{"compound": "Ga4InSb2As3", "space_group": "R3m", "method": "DFT-r2SCAN", "average volume per atom [Å3/atom]": 26.4}
{"compound": "PbGe2Te3", "space_group": "Cm", "system": "under biaxial strain of -1% in the (001) plane", "method": "DFT-PBEsol", "average volume per atom [Å3/atom]": 28.6}
{"compound": "Li3Na3TePo2", "space_group": "Imm2", "method": "DFT-PBEsol", "average volume per atom [Å3/atom]": 28.9}
{"compound": "intermetallic Ti4RuPd", "space_group": "P4/mmm", "method": "r²SCAN+SOC", "average volume per atom [Å3/atom]": 15.5}
{"compound": "lithium zinc gallium sulfide (LiZn2GaS4)", "space_group": "I-42m", "system": "P = 15 GPa", "method": "DFT-PBEsol", "average volume per atom [Å3/atom]": 16.4}
{"compound": "TaAg3SSe3", "space_group": "R3m", "system": "under biaxial strain of -0.75% in the (0001) plane", "method": "DFT-PBEsol", "average volume per atom [Å3/atom]": 27.7}
{"compound": "infinite-layer SrCuO2", "space_group": "P4/mmm", "method": "WC", "average volume per atom [Å3/atom]": 13.0}
{"compound": "ordered Sn0.375Ge0.25Si0.375", "space_group": "P3m1", "system": "P = 1.5 GPa", "method": "DFT (LDA)", "average volume per atom [Å3/atom]": 24.9}
{"compound": "platinum telluride (Pt2Te)", "space_group": "P6_3/mmc", "system": "[1-100] axis strained uniaxially by +1.5%", "method": "DFT-r2SCAN", "average volume per atom [Å3/atom]": 19.6}
{"compound": "intermetallic RbSrBi", "space_group": "P4/nmm", "method": "SG4", "average volume per atom [Å3/atom]": 46.9}
{"compound": "MoGeSi", "space_group": "I4mm", "method": "PET-OMAD-S (machine-learned potential)", "average volume per atom [Å3/atom]": 14.0}
{"compound": "NaGeN", "space_group": "P6_3mc", "method": "WC", "average volume per atom [Å3/atom]": 14.4}
{"compound": "mercury tin arsenide (HgSnAs2)", "space_group": "I-42d", "method": "DFT-r2SCAN", "average volume per atom [Å3/atom]": 28.5}
{"compound": "VPd2Cu", "space_group": "P4/mmm", "method": "DFT-PBEsol", "average volume per atom [Å3/atom]": 13.3}
{"compound": "CdGeN2", "space_group": "I-42d", "system": "under biaxial strain of +0.8% in the (001) plane", "method": "PET-OMat-S (machine-learned potential)", "average volume per atom [Å3/atom]": 13.6}
{"compound": "rubidium lithium iridium oxide (Rb2LiIrO6)", "space_group": "Fm-3m", "method": "SevenNet-0 (machine-learned potential)", "average volume per atom [Å3/atom]": 14.5}
{"compound": "intermetallic TaCoNiCu", "space_group": "Pmmm", "method": "mBEEF", "average volume per atom [Å3/atom]": 12.1}
{"compound": "intermetallic Mo8Pd", "space_group": "I4/mmm", "method": "DFT-r2SCAN", "average volume per atom [Å3/atom]": 15.7}
{"compound": "intermetallic MgNbRuNi", "space_group": "F-43m", "method": "DFT (LDA)", "average volume per atom [Å3/atom]": 14.1}
{"compound": "Ga4Cu2As2SeS3", "space_group": "C2", "method": "DFT-PBEsol", "average volume per atom [Å3/atom]": 20.2}
{"compound": "MgCd3Hg2Se6", "space_group": "P3m1", "method": "DFT-r2SCAN", "average volume per atom [Å3/atom]": 28.7}
{"compound": "CaAl2C2", "space_group": "P-3m1", "system": "-1.2% biaxial strain in the (0001) plane", "method": "MACE-MPA-0 (machine-learned potential)", "average volume per atom [Å3/atom]": 12.8}
{"compound": "scandium sulfide (Sc2S3)", "space_group": "R-3", "system": "P = 0.5 GPa", "method": "r²SCAN+D3(BJ)", "average volume per atom [Å3/atom]": 21.2}
{"compound": "intermetallic MgLaNi4", "space_group": "F-43m", "method": "vdW-DF2", "average volume per atom [Å3/atom]": 16.5}
{"compound": "RbScCdF6", "space_group": "P312", "method": "DFT (LDA)", "average volume per atom [Å3/atom]": 17.3}
{"compound": "MgCdSe2", "space_group": "Cm", "method": "PET-OMAD-S (machine-learned potential)", "average volume per atom [Å3/atom]": 27.2}
{"compound": "tin nickel germanide (SnNi3Ge2)", "space_group": "P6/mmm", "method": "r²SCAN+rVV10", "average volume per atom [Å3/atom]": 14.6}
{"compound": "HgMg4SeTe4", "space_group": "Imm2", "method": "PET-OMAD-S (machine-learned potential)", "average volume per atom [Å3/atom]": 32.2}
{"compound": "GaIn4PAs4", "space_group": "Imm2", "system": "[010] axis strained uniaxially by -0.8%", "method": "DFT-r2SCAN", "average volume per atom [Å3/atom]": 26.6}
{"compound": "iridium platinum germanide (IrPtGe)", "space_group": "P-62m", "method": "r²SCAN+SOC", "average volume per atom [Å3/atom]": 15.1}
{"compound": "hafnium tantalum titanium nitride (HfTaTi2N2)", "space_group": "Pm", "method": "DFT-r2SCAN", "average volume per atom [Å3/atom]": 13.3}
{"compound": "Li2AcBSe2S2", "space_group": "Fmm2", "method": "DFT-PBEsol", "average volume per atom [Å3/atom]": 19.7}